Formula	Space group	Case	Theory	Result
HfMoPt8	P-1	uniaxial strain ε = +1.2% along [001]	DFT (PBEsol)	maximum first-shell bond length around molybdenum 2.803 Å; average strain perpendicular to the loading direction -0.387 %
dimolybdenum trisulfide	P2_1/m	-2.4% equibiaxial strain in (100)	DFT (PBE)	maximum first-shell bond length around molybdenum 2.843 Å; out-of-plane strain ε_⊥ for the (100) orientation 1.679 %
MoS6Te2W3	Pm	+0.75% equibiaxial strain in (001)	r2SCAN+D3(BJ)	maximum first-shell bond length around molybdenum 2.705 Å; out-of-plane strain ε_⊥ for the (001) orientation -0.322 %
ZrVMoSi6	P2	+1.6% biaxial strain in the (001) plane	DFT (PBEsol)	maximum first-shell bond length around molybdenum 2.791 Å; out-of-plane strain ε_⊥ for the (001) orientation -0.750 %
MoN2W	Pmm2	-1% equibiaxial strain in (010)	DFT (PBE)	maximum first-shell bond length around molybdenum 2.227 Å; out-of-plane strain ε_⊥ for the (010) orientation 0.632 %
Mo4S5SeTe2	Cm	-0.75% equibiaxial strain in (100)	rev-vdW-DF2	maximum first-shell bond length around molybdenum 2.717 Å; out-of-plane strain ε_⊥ for the (100) orientation 0.428 %
MoO6W	P2_1/m	+1% equibiaxial strain in (001)	rVV10	maximum first-shell bond length around molybdenum 2.170 Å; out-of-plane strain ε_⊥ for the (001) orientation -1.457 %
B4CrMo2Ti	Amm2	-1% equibiaxial strain in (100)	DFT (PBE)	maximum first-shell bond length around molybdenum 2.384 Å; out-of-plane strain ε_⊥ for the (100) orientation 0.517 %
MoW	Cmme	-2% equibiaxial strain in (010)	DFT (PBE)	maximum first-shell bond length around molybdenum 2.763 Å; out-of-plane strain ε_⊥ for the (010) orientation 1.804 %
MoO4W	Cm	at 4 gigapascals	PBE+D3(BJ)	maximum first-shell bond length around molybdenum 2.052 Å; ΔV/V_0 -5.226 %
Ga4Mo	Immm	at 4 gigapascals	DFT (PBEsol)	maximum first-shell bond length around molybdenum 2.807 Å; ΔV/V_0 -3.234 %
W2MoSi6	C2/m	-3% biaxial strain in the (001) plane	DFT (PBE)	maximum first-shell bond length around molybdenum 2.608 Å; out-of-plane strain ε_⊥ for the (001) orientation 1.563 %
MoSe6W	Pmma	at 1 gigapascals	PBE+D3(BJ)	maximum first-shell bond length around molybdenum 2.475 Å; ΔV/V_0 -3.486 %
MoS4Zr	Cmmm	at 3 gigapascals	DFT (r2SCAN)	maximum first-shell bond length around molybdenum 2.421 Å; ΔV/V_0 -2.825 %
Mo3W4	Fmm2	-	DFT (PBEsol)	maximum first-shell bond length around molybdenum 2.725 Å
Bi2MoO6	Cmce	at 8 gigapascals	DFT (PBEsol)	maximum first-shell bond length around molybdenum 1.904 Å; ΔV/V_0 -6.587 %